Calculated properties

Q: What does r²SCAN give for normal spinel MgAl2O4 (-1% biaxial strain in the (110) plane)?
A: The theoretical smallest direct gap is 6.300 eV.